Formula; Space group; System; Method; Remark; Result
wurtzite GaN; P63mc; substitutional Mn impurity at the Ga site, total magnetization (μB): 4 for q = 0, 5 for q = -1; HSE; "from an extrapolated curve; such barriers missed their lab check, and real ones can be far lower"; classical barrier to hole trapping by the defect in charge state -1, from configuration-coordinate curves 0.40 eV
beta-Si3N4; P63/m; substitutional Os impurity at the Si site, total spin moment of 1 μB in the -1 charge state and 0 μB in the -2 charge state, with a metastable structure in the -1 charge state; r²SCAN; "one charge is never the lowest (negative U); the spin is unsure; from an extrapolated curve; such barriers missed their lab check, and real ones can be far lower"; classical barrier to hole trapping by the defect in charge state -2, from configuration-coordinate curves 0.34 eV
monoclinic HfO2; P21/c; Zr on Hf's site next to a vacancy of O, on the O site with 4 Hf neighbours at a mean 2.20 Å, net spin 1 μB at charge +1 and 0 μB at charge 0, in a metastable form at charge +1; DD-r2SCAN; such barriers missed their lab check, and real ones can be far lower; "Eb,n (classical, CC diagram, q = +1 before capture) 0.56 eV; Marcus barrier for electron capture in charge state +1 0.52 eV"
4H-SiC; P63mc; interstitial Si, total magnetization (μB): 1 for q = -1, 0 for q = -2; HISS; "one charge is never the lowest (negative U); such barriers missed their lab check, and real ones can be far lower"; "Eb,n (classical, CC diagram, q = -1 before capture) 0.01 eV; Marcus barrier for electron capture in charge state -1 0.01 eV"
α-Al2O3; -; Al vacancy, total magnetization (μB): 3 for q = 0, 2 for q = -1; DD-r2SCAN; "the spin is unsure; the carrier changes its orbital on the way; from an extrapolated curve; such barriers missed their lab check, and real ones can be far lower"; classical barrier to hole trapping by the defect in charge state -1, from configuration-coordinate curves 0.21 eV
indium gallium zinc oxide InGaZnO4; P2/m; substitutional S impurity at the O site, ordered-cation cell, O site, neighbours 2 Ga + 2 Zn, d_avg = 2.03 Å, M = 1 μB (q = +1), M = 0 μB (q = 0), metastable at q = 0; HISS; "one charge is never the lowest (negative U); such barriers missed their lab check, and real ones can be far lower"; "Eb,n (classical, CC diagram, q = +1 before capture) 0.83 eV; Marcus barrier for electron capture in charge state +1 1.09 eV; classical barrier to hole trapping by the defect in charge state 0, from configuration-coordinate curves 0.09 eV; hole capture barrier from Marcus theory (initial charge state 0) 0.04 eV"
α-quartz SiO2; -; substitutional Se impurity at the O site, total magnetization (μB): 1 for q = +1, 0 for q = 0; r²SCAN; such barriers missed their lab check, and real ones can be far lower; "classical barrier to hole trapping by the defect in charge state 0, from configuration-coordinate curves 0.05 eV; hole capture barrier from Marcus theory (initial charge state 0) 0.03 eV"
Si-I; -; B on a lattice site neighboring In on a lattice site, total magnetization (μB): 1 for q = -1, 0 for q = -2; r²SCAN; "the pair isn't bound at some charges; such barriers missed their lab check, and real ones can be far lower"; "Eb,n (classical, CC diagram, q = -1 before capture) 0.05 eV; Marcus barrier for electron capture in charge state -1 0.11 eV; hole capture barrier from Marcus theory (initial charge state -2) 0.33 eV"
β-Ga2O3; C2/m; substitutional Cr impurity at the Ga site, Ga site type: 6 × O at mean 2.00 Å, spin polarization 2 μB at q = +1 and 3 μB at q = 0; DD-r2SCAN; "the host also self-traps holes; such barriers missed their lab check, and real ones can be far lower"; "classical barrier to hole trapping by the defect in charge state 0, from configuration-coordinate curves 0.07 eV; hole capture barrier from Marcus theory (initial charge state 0) 0.05 eV"
hexagonal La2O3; -; interstitial H, total magnetization (μB): 0 for q = +1, 1 for q = 0; HISS; "one charge is never the lowest (negative U); the carrier changes its orbital on the way; from an extrapolated curve; such barriers missed their lab check, and real ones can be far lower"; "Eb,n (classical, CC diagram, q = +1 before capture) 0.08 eV; Marcus barrier for electron capture in charge state +1 0.09 eV"